Simulation summary

Formula; Symmetry; Case; Theory; Remark; Frequency below which heat is carried in 100 nm grains (50%) [cm-1]; Frequency below which heat is carried in 100 nm grains (90%) [cm-1]
Sr2ErRuO6; P21/c; at 300 K; r2SCAN; -; 70; 199
perovskite CuSeO3; Pnma; at 300 K; r2SCAN; -; 71; 195
BaCu(PO4)F; P212121; calculated at 600 K; r2SCAN; -; 47; 186
CoSc2TiO6; R3; calculated at 300 K; r2SCAN+U; -; 100; 225
Gd4Zr3O12; P-1; calculated at 600 K; r2SCAN; -; 66; 196
La3UO6Cl3; P63/m; calculated at 300 K; r2SCAN; -; 61; 401
CrGeS3; P21/m; calculated at 600 K; r2SCAN+rVV10; -; 78; 169
BiTeI; P3m1; calculated at 600 K; r2SCAN+rVV10; -; 34; 75
MgMnSc4S8; R3m; at 600 K; r2SCAN; -; 53; 155
Mn15O20Br6; Fm-3m; calculated at 300 K; r2SCAN+U; These force constants put the top of the spectrum at 667 cm⁻¹, where frozen waves give 708, so the fit is doubtful; 62; 244
Li2PO2N; Cmc21; calculated at 300 K; r2SCAN; -; 134; 324
BaSi2P2; P42mc; calculated at 300 K; r2SCAN; -; 51; 194
ZnPtTeO6; P-31c; at 300 K; r2SCAN; -; 88; 254
Cs2LiVS4; Fddd; at 300 K; r2SCAN+rVV10; -; 45; 219
Ba3CoSb2O9; P-3m1; calculated at 600 K; r2SCAN+U; -; 74; 309
pyrochlore Er2Mn2O7; -; calculated at 300 K; r2SCAN+U; -; 85; 350
RuSi2; Cmce; calculated at 300 K; r2SCAN; -; 125; 293
K3Ba2US6; C2/m; calculated at 600 K; r2SCAN+rVV10; -; 41; 226
BaFe(SeO4)2; P-1; calculated at 600 K; r2SCAN+U; -; 55; 199
RbLiCe2S4; Cmcm; calculated at 300 K; r2SCAN+rVV10; -; 52; 129
Ca2AgF6; P-1; at 300 K; r2SCAN; -; 72; 259
BiFe2InO6; R3; calculated at 300 K; r2SCAN+U; -; 58; 223
Ca2ScVO6; P21/c; calculated at 300 K; r2SCAN; -; 128; 318
CaMnSe2; R-3m; calculated at 300 K; r2SCAN; -; 86; 150
YIn(BO3)2; R-3; calculated at 300 K; r2SCAN; -; 102; 199
NiPtO4; Cmmm; calculated at 600 K; r2SCAN+U; -; 123; 258
HoSeF; Pnma; calculated at 300 K; r2SCAN; -; 58; 144
Ti(AsO4)F; C2/c; calculated at 600 K; r2SCAN; -; 83; 352
pyrite-type RuS2; Pa-3; calculated at 600 K; r2SCAN; -; 126; 300
CaMo2O4; Pmmn; calculated at 300 K; r2SCAN+U; -; 90; 191
MgNiCoF6; P-31c; at 300 K; r2SCAN+U; -; 95; 232
GaAlAsP; R3m; calculated at 300 K; r2SCAN; -; 95; 166